Computed values

Formula & Case & Theory & Remark & Result \\
\hline
amorphous SiO$_{2}$ surface carrying 4.1 × 10¹⁴ OH/cm² & loss peak (mostly the antisymmetric deformation of CH3 bonded to N) in the infrared difference spectrum (after less before, reacting groups only, field normal to the surface, 20 cm-1 line width) of the step O-H* + O-SiMe2(NMe2)* → (O)2SiMe2* + HNMe2 (earlier: SiMe2(NMe2)2 binds at O-H and loses NMe2 as HNMe2), computational cell 1.5 nm² in area & r²SCAN+rVV10 & such values missed their lab check in r2SCAN+rVV10; one small patch, and a learned potential made the glass; the product may have lower forms & band position (harmonic approximation) 1490 cm^-1 \\
clean 2×1-reconstructed Si(001) surface & band of the Ge-H stretch of GeH bonded to Ge and two Si (one mode per cell) at the reacting site after the step SiH2Cl2(g) → SiHCl2* + H* (at the two atoms of one dimer (bare Ge and bare Ge)), computational cell 2.4 nm² in area & r²SCAN+rVV10 & the product may have lower forms & band position (harmonic approximation) 2080 cm^-1; anharmonic wavenumber estimated from a Morse potential 1999 cm^-1; harmonic freq. (deuterated, H → D) 1480 cm^-1 \\